Computed values

According to transition-state theory on rev-vdW-DF2//r2SCAN+rVV10, the reaction Ru(cymene)(chd) → Ru(cymene)* + chd* (Ru(cymene)(chd) = (1,3-cyclohexadiene)(p-cymene)ruthenium) at a full inhibitor layer of bis(dimethylamino)dimethylsilane (bound by SiMe2(NMe2)2 → SiC4H12N* + C2H6N*; 1.1 per nm²) on bare (100) face of TiN (1.78 nm² surface unit cell, gas-phase pressure of 10 Pa) (remark: not checked against measurements; a spectator ligand has slipped on or left its metal; an unconfirmed saddle; other bonds change too; with estimated vibrations) has a log10 kr (reverse reaction, kr in s⁻¹) at 250 °C of -0.3.
At the transition-state theory on rev-vdW-DF2//r2SCAN+rVV10 level, the reaction [C4H9S]* + LaCp3 → C5H5* + [C4H9S]La(C5H5)2* (LaCp3 = tris(cyclopentadienyl)lanthanum) at a full inhibitor layer of butanethiol (bound by BuSH + OH* → C4H9S* + H2O; 3.3 per nm²) on OH-terminated amorphous HfO2 (6.7 OH nm⁻²) (1.19 nm² surface unit cell, gas-phase pressure of 10 Pa) (remark: not checked against measurements; an unconfirmed saddle; in the adsorbed product the ligand only bridges to the surface; one patch of a glass that a learned potential made; with estimated vibrations) shows a log10 kr (reverse reaction, kr in s⁻¹) at 250 °C of 7.6.
According to transition-state theory on r2SCAN+rVV10, the reaction MoCl5 → MoCl4* + Cl* at a full inhibitor layer of octylphosphonic acid (bound by OctPO3H2 → PC8H18O3* + ½ H2; 5.4 per nm²) on bare tungsten(110) (1.48 nm² surface unit cell, gas-phase pressure of 10 Pa) (remark: not checked against measurements; an inhibitor lifts off the surface, over an unknown barrier; each molecule is taken to wait as the bound ion; from a constrained structure, not a true saddle; includes a rearrangement of the surface; the inhibitors move aside, over an unknown barrier; the top may be a constrained point on the way into the layer; with estimated vibrations) has a log10 kr (reverse reaction, kr in s⁻¹) at 400 °C of -5.3 and a base-10 logarithm of the reactive sticking coefficient, 400 °C of -10.2.
At the transition-state theory on optB88-vdW//r2SCAN+rVV10 level, the reaction MoF6 → MoF4* + F* + F* at a full inhibitor layer of butanal (bound by butanal → C4H7O* + ½ H2; 5.9 per nm²), less one molecule per cell, on bare molybdenum(110) (1.54 nm² surface unit cell, gas-phase pressure of 10 Pa) (remark: not checked against measurements; from a constrained structure, not a true saddle; the inhibitors move aside, over an unknown barrier; the rate leaves out the wait in a deeper state, so may be far too fast; the top may be a constrained point on the way into the layer; with estimated vibrations) shows a log10 kr (reverse reaction, kr in s⁻¹) at 400 °C of -0.6 and a base-10 logarithm of the reactive sticking coefficient, 400 °C of 0.0.
According to transition-state theory on optB88-vdW//r2SCAN+rVV10, the reaction Ru(EtCp)2 → C14H17Ru* + H* (by C-H scission; Ru(EtCp)2 = bis(ethylcyclopentadienyl)ruthenium) at a full inhibitor layer of (dimethylamino)trimethylsilane (bound by SiMe3(NMe2) → SiC5H14N* + ½ H2; 2.0 per nm²), less one molecule per cell, on bare rhodium(111) (0.99 nm² surface unit cell, gas-phase pressure of 10 Pa) (remark: not checked against measurements; its electronic state is in doubt; r2SCAN+rVV10's magnetism here may be an artefact; with estimated vibrations) has a log10 kr (reverse reaction, kr in s⁻¹) at 250 °C of 6.1 and a base-10 logarithm of the reactive sticking coefficient, 250 °C of -1.0.
At the transition-state theory on optB88-vdW//r2SCAN+rVV10 level, the reaction O-H* + Hf(OiPr)4 → O-Hf(OiPr)3* + iPrOH (Hf(OiPr)4 = tetraisopropoxohafnium) on OH-terminated amorphous Al2O3 (7.2 OH nm⁻²) (2.22 nm² surface unit cell, gas-phase pressure of 10 Pa) (remark: r2SCAN+rVV10 missed its lab check on sticking probabilities; a lower path may exist; one patch of a glass that a learned potential made; the slab has a lower form) shows a log10 kr (reverse reaction, kr in s⁻¹) at 250 °C of 8.9.
At the transition-state theory on optB88-vdW//r2SCAN+rVV10 level, the reaction RuO(μ-O)2* + H2 → RuH(OH)(μ-O)2* on Si(100)-(2×1), with one H on each dimer atom, carrying the product of RuO4 → RuO3* + O* (with further changes of bonds, opening one of the surface's Si-Si bonds, with one of its O inserted into a bond of the surface) (1.18 nm² surface unit cell, gas-phase pressure of 10 Pa) (remark: not checked against measurements; its electronic state is in doubt; other bonds change too; the precursor's own reaction is doubtful; the reference surface relaxed to a lower form; the surface rearranged as it relaxed) shows a log10 kr (reverse reaction, kr in s⁻¹) at 250 °C of 3.4.
According to transition-state theory on HSE06-D3(BJ)//r2SCAN+rVV10, the reaction RuCp2 → C10H9Ru* + H* (by C-H scission, and then H2O leaves to the gas, taking the surface's OH with it; RuCp2 = bis(cyclopentadienyl)ruthenium) on amorphous MoO3 surface bearing 4.1 OH groups per square nanometer, a model of the native oxide on Mo metal (1.46 nm² surface unit cell, gas-phase pressure of 10 Pa) (remark: r2SCAN+rVV10 missed its lab check on sticking probabilities; a lower path may exist; a spin crossing wasn't calculated; a structure isn't fully relaxed; from a constrained structure, not a true saddle; its electronic state is in doubt; one patch of a glass that a learned potential made; the path was followed in a higher electronic state; with estimated vibrations) has a log10 kr (reverse reaction, kr in s⁻¹) at 250 °C of -8.2 and a base-10 logarithm of the reactive sticking coefficient, 250 °C of -10.1.
At the transition-state theory on rev-vdW-DF2//r2SCAN+rVV10 level, the reaction [C4H10O3Si]H* + MoCl5 → [C4H10O3Si]MoCl4* + HCl at a full inhibitor layer of butyltrihydroxysilane (bound by Si(nBu)(OH)3 + NH2* → SiC4H11O3* + NH3; 3.4 per nm²) on amorphous Si3N4 with 4.3 NH2 and 4.3 NH per nm² (1.16 nm² cell, gas at 10 Pa) (remark: not checked against measurements; from a constrained structure, not a true saddle; its edge-sharing tetrahedra may be unusually reactive; one patch of a glass that a learned potential made; the slab has a lower form; with estimated vibrations) shows a log10 kr (reverse reaction, kr in s⁻¹) at 400 °C of 10.7 and a base-10 logarithm of the reactive sticking coefficient, 400 °C of -9.6.
At the transition-state theory on r2SCAN+rVV10 level, the reaction Ru(EtCp)2 → C14H17Ru* + H* (by C-H scission; Ru(EtCp)2 = bis(ethylcyclopentadienyl)ruthenium) at a full inhibitor layer of (dimethylamino)trimethylsilane (bound by SiMe3(NMe2) → SiC5H14N* + ½ H2; 2.0 per nm²), less one molecule per cell, on bare Cu(100) (1.01 nm² cell, gas at 10 Pa) (remark: not checked against measurements; with estimated vibrations) shows a log10 kr (reverse reaction, kr in s⁻¹) at 250 °C of 4.9 and a base-10 logarithm of the reactive sticking coefficient, 250 °C of -3.7.
At the transition-state theory on r2SCAN+rVV10 level, the reaction MoO2Cl2 → MoO2Cl* + Cl* at a full inhibitor layer of (dimethylamino)trimethylsilane (bound by SiMe3(NMe2) → SiC5H14N* + H*; 2.7 per nm²), less one molecule per cell, on clean (111) face of CoSi2 exposing a Si-Co-Si triple layer (1.10 nm² surface unit cell, gas-phase pressure of 10 Pa) (remark: not checked against measurements; from a constrained structure, not a true saddle; with estimated vibrations) shows a log10 kr (reverse reaction, kr in s⁻¹) at 400 °C of 10.0 and a log10 of the site-normalised forward rate (s⁻¹) at 400 °C, reverse step neglected of 4.2.
At the transition-state theory on r2SCAN+rVV10 level, the reaction MoOF4 → MoF4* + O* on bare TaN(100) (cubic, distorted) (1.54 nm² surface unit cell, gas-phase pressure of 10 Pa) (remark: this method missed its lab check on sticking probabilities; a lower path may exist; a structure isn't fully relaxed; its electronic state is in doubt; other bonds change too; the ideal slab's distortion is peculiar to this cell) shows a log10 kr (reverse reaction, kr in s⁻¹) at 250 °C of -7.4.